We ran r²SCAN+rVV10 on a Cl atom (bonded to 2 Zn of the surface) of reacted SiMe3Cl (split into C3H9Si (on F) and Cl (on Zn)) on wurtzite ZnO(10-10) fluorinated to 11.9 F/nm² (θ = 0.75 nm⁻²) (remark: the surface is metastable, as it has a lower form; other products may be lower) and found that its shortest Cl–Zn_surf bond distance is 2.29 Å, its longest adsorbate–surface Cl–Zn bond is 2.33 Å and its vertical position with respect to the top non-H surface atom prior to adsorption is 0.5 Å.